DFT results

Formula & Space group & Case & Functional & Result \\
\hline
cubic NaBaZrBiO₆ & #216 & - & MACE-MPA-0 (machine-learned potential) & ΔEf -2.30 eV per atom \\
trigonal ordered Cd₀.₅Zn₀.₅Se & #156 & uniaxially strained by -3% along [11̄00] & PBEsol & unit-cell edge length a 4.051 Å; c-axis lattice parameter 6.874 Å; calculated density 5.583 g/cm^3; nearest-neighbor distance averaged over all atoms 2.483 Å; minimum first-shell distance around Cd 2.593 Å; longest Cd–neighbour distance in the first coordination sphere 2.622 Å \\